Computed values

[LAK] monoclinic Ga₂AlN₃ (space group No. 6), neutral v_N center (site 6 of 6), 24-site supercell, all Δμ = 0 relative to the elemental phases (remark: doubtful: it includes the strain energy of another functional's geometry): defect formation enthalpy ΔHf = 4.04 eV